Calculated properties

compound, space group, case, method, remark, result
amorphous La2Si2O7, -, "one H2 molecule, at one cell's lowest site, centred 2.55 Å from the nearest atom of the undisturbed glass, closest contact H to O 2.25 Å", rev-vdW-DF2 on r²SCAN+rVV10 geometries, not checked against measurements; a learned potential made the glass, "incorporation energy E_inc (free-gas reference, negative means bound) 0.02 eV"
NbSi2, P6222, Co on Si's site, PBEsol on r²SCAN geometries, not checked against measurements, "Co impurity formation energy, referenced to bulk Co and bulk Si 1.59 eV"
excess Zn atom in non-crystalline Ti₄₂C₁₇N₄₁, -, "initially placed in the largest voids and relaxed, averaged over sites", PBEsol on r²SCAN geometries, not checked against measurements; a learned potential made the glass, insertion energy relative to bulk Zn 0.35 eV
TiB2, P6/mmm, Li on Ti's site, RPBE on r²SCAN geometries, not checked against measurements; may not be converged with the cell's size, "Li impurity formation energy, referenced to bulk Li and bulk Ti 2.98 eV"
AlTi₂N, P6₃/mmc, niobium substitutional on titanium (Nb_Ti), DFT-r2SCAN, not checked against measurements, "Nb impurity formation energy, referenced to bulk Nb and bulk Ti 0.87 eV"
a-SiOₓ with x = 1.5 and one extra Ir atom, -, "defect charge +1, E_F at mid-gap, mean over cells (lowest-energy site in each)", DD-PBE0 on r²SCAN geometries, not checked against measurements; the glass is a bond-switching model; the glass settled further in some cells, E_sol (ref. free Ir atom) -4.56 eV
Ta₄N₃, I4/mmm, "interstitial sodium atom (Naᵢ), vacancy-ordered rock-salt structure", RPBE on r²SCAN geometries, not checked against measurements, heat of solution of Na from bulk sodium 8.72 eV
nickel disilicide (NiSi₂), Fm3̄m, "interstitial oxygen atom (Oᵢ), ground-state configuration, O adjacent to 2 Si and 1 Ni, for H₂O reacting to give dissolved O and free H₂", RPBE on rescaled r²SCAN geometries, not checked against measurements, energy of solution ΔE_sol (ZPE not included) 1.71 eV; solution energy E_sol with r²SCAN ZPE 1.51 eV
CaMgSi₂O₆ in the amorphous state, -, "one triplet O2 molecule, deepest energy well in a single cell, centered 2.24 Å from the closest atom of the undisturbed matrix, with a closest O–O contact of 2.48 Å", PBE0-D3(BJ) on r²SCAN+rVV10 geometries, not checked against measurements; a learned potential made the glass; the search can miss sites where the gas takes an electron or reacts, "incorporation energy E_inc (free-gas reference, negative means bound) 0.50 eV"
Mo3Si, Pm-3n, Rh on Mo's site, RPBE on r²SCAN geometries, not checked against measurements, "Rh impurity formation energy, referenced to bulk Rh and bulk Mo 0.63 eV"
HfN, Fm-3m, Ge on N's site, RPBE on r²SCAN geometries, not checked against measurements, solution energy of Ge relative to bulk Ge and N₂ 5.54 eV
AlTi₂C, P6₃/mmc, palladium substitutional on carbon (Pd_C), RPBE on r²SCAN geometries, not checked against measurements, solution energy of Pd relative to bulk Pd and diamond 5.60 eV
TaB2, P6/mmm, "interstitial F, most stable site, F next to 1 B, F taken from F2 gas", DFT-r2SCAN, "not checked against measurements; the real crystal is probably full of vacancies, unlike this ideal one", energy of solution ΔE_sol (ZPE not included) 3.27 eV; heat of solution with zero-point correction 3.32 eV
AlOs, Pm3̄m, "molybdenum substitutional on osmium (Mo_Os), chemical potentials bounded by the elemental phases or spontaneous vacancy formation, competing compounds not considered", RPBE on r²SCAN geometries, not checked against measurements, "solution energy of Mo under Os-rich conditions, relative to bulk Mo 0.76 eV; solution energy of Mo under Al-rich conditions, relative to bulk Mo 0.04 eV"
platinum dialuminide (PtAl₂), Fm3̄m, "nickel substitutional on aluminum (Ni_Al), chemical potentials bounded by the elemental phases or spontaneous vacancy formation, competing compounds not considered", DFT-r2SCAN, not checked against measurements, "solution energy of Ni under Pt-rich conditions, relative to bulk Ni 0.07 eV; solution energy of Ni under Al-rich conditions, relative to bulk Ni 1.52 eV"
tantalum disilicide (TaSi₂), P6₂22, interstitial chromium atom (Crᵢ), DFT-r2SCAN, not checked against measurements, heat of solution of Cr from bulk chromium 3.23 eV
niobium(IV) carbide (NbC), Fm3̄m, yttrium substitutional on niobium (Y_Nb), PBEsol on r²SCAN geometries, not checked against measurements; the ideal crystal is unstable in this method, "Y impurity formation energy, referenced to bulk Y and bulk Nb 0.86 eV"
tantalum mononitride (TaN), P6̄m2, "hafnium substitutional on tantalum (Hf_Ta), chemical potentials bounded by the elemental phases or spontaneous vacancy formation, competing compounds not considered", RPBE on r²SCAN geometries, not checked against measurements, "solution energy of Hf under Ta-rich conditions, relative to bulk Hf -0.32 eV; solution energy of Hf under N-rich conditions, relative to bulk Hf -2.21 eV"
Al₃Ni₂, P3̄m1, "yttrium substitutional on aluminum (Y_Al), lowest-energy inequivalent site", PBEsol on r²SCAN geometries, not checked against measurements, "Y impurity formation energy, referenced to bulk Y and bulk Al 1.65 eV"
molybdenum hemicarbide (Mo₂C), Pbcn, manganese substitutional on molybdenum (Mn_Mo), RPBE on r²SCAN geometries, not checked against measurements, "Mn impurity formation energy, referenced to bulk Mn and bulk Mo 0.41 eV"
excess Ir atom in non-crystalline La₂Hf₂O₇, -, "charge state 0, ground-state site in each structural model, averaged over models", PBEsol on r²SCAN geometries, not checked against measurements; a learned potential made the glass, insertion energy relative to bulk Ir 3.36 eV; E_sol (ref. free Ir atom) -5.02 eV
pentatitanium trisilicide (Ti₅Si₃), P6₃/mcm, "osmium substitutional on silicon (Os_Si), chemical potentials bounded by the elemental phases or spontaneous vacancy formation, competing compounds not considered", optB86b-vdW on r²SCAN geometries, not checked against measurements, "solution energy of Os under Ti-rich conditions, relative to bulk Os -0.30 eV; solution energy of Os under Si-rich conditions, relative to bulk Os 1.77 eV"
molybdenum monocarbide (MoC), P6̄m2, interstitial osmium atom (Osᵢ), optB86b-vdW on r²SCAN geometries, not checked against measurements; it pushes an atom of Mo off its site, heat of solution of Os from bulk osmium 9.53 eV
amorphous Hf2Si2O5N2, -, "one H2 molecule, at one cell's lowest site, centred 2.59 Å from the nearest atom of the undisturbed glass, closest contact H to Hf 2.58 Å", PBE0-D3(BJ) on r²SCAN+rVV10 geometries, not checked against measurements; a learned potential made the glass, "incorporation energy E_inc (free-gas reference, negative means bound) -0.31 eV"
zirconium boride (ZrB₂), P6/mmm, "F bound to the B vacancy, F adjacent to 3 Zr and 4 B, including the cost of creating the vacancy, HF as F source with H₂ as by-product, elemental reservoir for the removed B", r²SCAN+rVV10 on rescaled r²SCAN geometries, not checked against measurements, energy of solution ΔE_sol (ZPE not included) 5.30 eV; solution energy E_sol with r²SCAN ZPE 5.27 eV
titanium disilicide (TiSi₂), Cmcm, "osmium substitutional on silicon (Os_Si), lowest of the nonequivalent sites, elemental-reference or zero-vacancy-energy bounds for the rich limits, equilibrium with other compounds disregarded", RPBE on r²SCAN geometries, not checked against measurements, "solution energy of Os under Ti-rich conditions, relative to bulk Os -0.24 eV; solution energy of Os under Si-rich conditions, relative to bulk Os 0.45 eV"
interstitial Ag atom in phosphosilicate glass with P/Si ratio 1/8, -, "defect charge +2, E_F at mid-gap, mean over cells (lowest-energy site in each)", DFT-r2SCAN, not checked against measurements; the glass is a bond-switching model; charge or spin leaves the guest in some cells, insertion energy relative to bulk Ag 5.08 eV; E_sol (ref. free Ag atom) 2.21 eV
excess Mn atom in non-crystalline HfSiO₄, -, "defect charge +2, E_F at mid-gap, mean over cells (lowest-energy site in each)", DFT-r2SCAN, not checked against measurements; a learned potential made the glass, insertion energy relative to bulk Mn -1.01 eV; E_sol (ref. free Mn atom) -4.23 eV
excess Sn atom in non-crystalline LaAlO₃, -, "charge state 0, ground-state site in each structural model, averaged over models", HSE06 on r²SCAN geometries, not checked against measurements; a learned potential made the glass, E_sol (ref. free Sn atom) -0.39 eV
excess Sn atom in non-crystalline Hf₄₁Si₁₁N₄₈, -, "initially placed in the largest voids and relaxed, averaged over sites", PBEsol on r²SCAN geometries, not checked against measurements; a learned potential made the glass, insertion energy relative to bulk Sn 1.17 eV
rhenium (Re), P6₃/mmc, substitutional platinum dopant (Pt_Re), optB86b-vdW on r²SCAN geometries, not checked against measurements, heat of solution of Pt from bulk platinum -0.64 eV
an extra Ag atom in hydrogenated amorphous silicon carbonitride (SiCN:H) with 21% H, -, "charge +1, Fermi level at mid-gap, mean over cells' lowest sites", r²SCAN+rVV10 on r²SCAN geometries, not checked against measurements; the glass is a bond-switching model; the guest binds to a flaw of the glass in some cells; the glass settled further in some cells, insertion energy relative to bulk Ag 1.54 eV; E_sol (ref. free Ag atom) -1.63 eV